crystal & case & method & remark & result \\
\hline
the gas-phase dissociative electron attachment e⁻ + tBuOH → (CH3)2COH⁻ + CH3 & parent molecule: tert-butanol & B2GP-PLYP-D3(BJ)//ωB97X-D3(BJ) & not checked against measurements & thermochemical reaction threshold ΔE(0 K) 3.61 eV \\
5-layer stack of BN in Ab Bc Cb Ac Ca stacking & atomic planes listed from the bottom, A/B/C for anions and a/b/c for cations & rev-vdW-DF2 & not checked against measurements & Δz between the facing atomic planes of layers 1 and 2 (bottom layer = 1) 3.273 Å; Δz between the facing atomic planes of layers 2 and 3 (bottom layer = 1) 3.279 Å; Δz between the facing atomic planes of layers 3 and 4 (bottom layer = 1) 3.260 Å; Δz between the facing atomic planes of layers 4 and 5 (bottom layer = 1) 3.284 Å \\
amorphous SiO2 with 4.1 OH per nm² & reaction O-H* + Mo(cht)(CO)3 → O-Mo(CO)3(cht·H)* (Mo(cht)(CO)3 = tricarbonyl(cycloheptatriene)molybdenum) at a full inhibitor layer of bis(dimethylamino)dimethylsilane (bound by SiMe2(NMe2)2 + H* → SiC4H12N* + C2H7N; 2.1 per nm²), less one molecule per cell,, 1.45 nm² cell & rev-vdW-DF2//r²SCAN+rVV10 & not checked against measurements; a lower path may exist; one patch of a glass that a learned potential made; the reference layer relaxed to a lower form; the slab has a lower form & saddle-point energy relative to the isolated reactants 0.87 eV; energy barrier with respect to the adsorbed state 1.60 eV; change in transition-state energy due to the inhibitor (inhibited − uninhibited, most favorable site on each) 0.83 eV \\
IrH$_{2}$Cl + Cl channel of gas-phase IrH$_{2}$Cl$_{2}$ dissociation & - & B2GP-PLYP-D3(BJ)//ωB97X-D3(BJ) & not checked against measurements & BDE(0 K) 3.40 eV \\